DFT results

With HSE12, we obtain for Au5Ag (space group Amm2) (remark: doubtful) a density of states within about 0.4 eV of the Fermi level of 0.245 states/eV per atom.
With BLYP, we obtain for neutral Cu_Mo in Ti3Mo2Cu (space group P4/mmm) (24-atom cell) a density of states within about 0.4 eV of the Fermi level of 1.072 states/eV per atom.